We ran r2SCAN+rVV10 on NiSi₃P₄ (I4̄2m, No. 121) and found that its mass per unit volume is 3.22 g cm⁻³, its decomposition energy (negative if stable) is -19 meV per atom and its cohesive energy is 4.49 eV atom⁻¹.

When CaCdSi₂P₄ (I4̄, No. 82) is calculated with r²SCAN, the mass per unit volume is 3.15 g cm⁻³, the decomposition energy (negative if stable) is 76 meV per atom and the cohesive energy is 3.73 eV atom⁻¹.

When ScTiO (P4/nmm, No. 129) is calculated with r²SCAN, the mass per unit volume is 4.51 g cm⁻³, the decomposition energy (negative if stable) is 29 meV per atom, the cohesive energy is 5.95 eV atom⁻¹ and the density of states at the Fermi level is 0.60 per eV per atom.

When Ac₄Ir₂Cl (R3̄m, No. 166) is calculated with r2SCAN+D4, the mass per unit volume is 9.26 g cm⁻³, the decomposition energy (negative if stable) is 13 meV per atom and the density of states at the Fermi level is 0.55 per eV per atom.